Formula; System; Method; Remark; Result
H2* → 2 H* on I-precovered Mo(321) (6.3 I/nm²); simulation cell of 1.11 nm² in the surface plane; harmonic transition-state theory on r2SCAN+rVV10//rev-vdW-DF2; "the same calculation in rev-vdW-DF2 missed its lab check on clean surfaces' barriers; an adsorbed state may be short-lived; getting through the layer probably has a higher barrier; the saddle is mainly another motion than the bond's breaking"; "log10 of the rate constant of the forward reaction in s⁻¹ at 200 °C 10.3; log10 of the rate constant of the forward reaction in s⁻¹ at 300 °C 10.1; log10 of the rate constant of the forward reaction in s⁻¹ at 400 °C 9.9"
NH3* + O* → NH2* + OH* on Ru(10-15) (8.9 O/nm² precoverage); simulation cell of 1.35 nm² in the surface plane; harmonic transition-state theory on rev-vdW-DF2; "this method missed its lab check on clean surfaces' barriers; the layer rearranges into a higher form than its reference, and a lower one may exist; the search may have missed a lower arrangement of the layer"; "log₁₀(k_1/s⁻¹), forward step, per site with θ = 1 for each adsorbed reactant, T = 200 °C 0.7; log₁₀(k_1/s⁻¹), forward step, per site with θ = 1 for each adsorbed reactant, T = 300 °C 2.9; log₁₀(k_1/s⁻¹), forward step, per site with θ = 1 for each adsorbed reactant, T = 400 °C 4.4"
elementary step CH3CH(CH3)CH3* → CH3CH(CH2)CH3* + H* on the Al/Cu-terminated η2-CuAl(001) surface, with cell axes ordered b < c < a; -; harmonic transition-state theory on RPBE//rev-vdW-DF2; the reactant is unbound in this method, so this means little; "log10 of the rate constant of the forward reaction in s⁻¹ at 200 °C -3.9; log10 of the rate constant of the forward reaction in s⁻¹ at 300 °C -1.1; log10 of the rate constant of the forward reaction in s⁻¹ at 400 °C 0.8"
Si2H6* dissociation to SiH3SiH2* and H* on C6H6-precovered (1.7 nm⁻²), Si-terminated C54-TiSi2(111); simulation cell of 1.82 nm² in the surface plane; harmonic transition-state theory on RPBE//rev-vdW-DF2; "an adsorbed state may be short-lived; it may split as it lands; the reactant is unbound in this method, so this means little"; "log10 of the rate constant of the forward reaction in s⁻¹ at 200 °C 12.2; log10 of the rate constant of the forward reaction in s⁻¹ at 300 °C 12.3; log10 of the rate constant of the forward reaction in s⁻¹ at 400 °C 12.4"